SbSeO (C2); rev-vdW-DF2; average electron effective mass 0.41 m₀
TlInZrBr6 (R3); r2SCAN+rVV10; average electron effective mass 1.84 m₀
Na2LiLu3Rh3Sb3 (Imm2); r2SCAN; average electron effective mass 0.24 m₀
InAlBP3 (P3m1); r2SCAN+D4; average electron effective mass 0.22 m₀
CsScCdCl6 (P312); MS-PBEl; average electron effective mass 1.81 m₀
LaAlF6 (Fm-3m); HISS; average electron effective mass 0.64 m₀
SrCaSi (F-43m); PBEsol+D3(BJ); average electron effective mass 0.47 m₀
Hf3S2Se2Te2 (C2), two-dimensional crystal, 2 layers thick; r2SCAN+D3(BJ); average electron effective mass 0.38 m₀
GaBP2 (Cmmm); mBJ; average electron effective mass 0.28 m₀
ordered InP0.8Sb0.2 (Imm2); mTASK; average electron effective mass 0.09 m₀
MgLa2SiO6 (I4/m); WC; average electron effective mass 0.58 m₀
Mo2S2SeTe (Cm); rev-vdW-DF2 (remark: doubtful); average electron effective mass 0.60 m₀
IrAlF6 (R-3); LDA; average electron effective mass 2.75 m₀
Cd3Zn2Te5 (I-4m2); r2SCAN; average electron effective mass 0.10 m₀
CdAt2 (R-3m); PBEsol; average electron effective mass 0.12 m₀
Mg4Si3GeP2As6 (P1); PBEsol; average electron effective mass 0.35 m₀
SiSe (Cmc21), sheet, 2 layers; MVS; average electron effective mass 0.31 m₀
MgHgTe2 (I-42d); LDA; average electron effective mass 0.06 m₀
LaH2Cl (R-3m), sheet, 1 layer; rVV10; average electron effective mass 1.99 m₀
indium sulfide (Pbam), two-dimensional crystal, 2 layers thick; r2SCAN+D3(BJ)-ATM; average electron effective mass 0.27 m₀
Al5InGa2Te2Se6 (Pm); rev-vdW-DF2 (remark: doubtful); average electron effective mass 0.37 m₀
MgZnV2O6 (Amm2); TM (remark: doubtful); average electron effective mass 2.17 m₀
In2TeSe (P-3m1); r2SCAN+D3(BJ); average electron effective mass 0.10 m₀
LiZnCl3 (Cmc21), two-dimensional crystal, 3 layers thick; vdW-DF3-opt2; average electron effective mass 0.43 m₀
scandium oxychloride (Pmmn); r2SCAN+rVV10 (remark: doubtful); average electron effective mass 1.80 m₀
CuAgAl2STe3 (P1); rMS-RPBEl; average electron effective mass 0.17 m₀
Rb2BaCd2S4 (C2/m); AK13; average electron effective mass 0.73 m₀
ZrSnPtSe4S2 (Cm); r2SCAN+rVV10; average electron effective mass 0.79 m₀
HfTeHI (R3m); HSE06+D3(BJ); average electron effective mass 0.49 m₀
Y3GaAl3N7 (Cm); PBEsol; average electron effective mass 0.29 m₀
Ba3SrHf2Se8 (Pm); r2SCAN; average electron effective mass 0.64 m₀
Cd2Zn8Se7STe2 (C2); PBEsol; average electron effective mass 0.08 m₀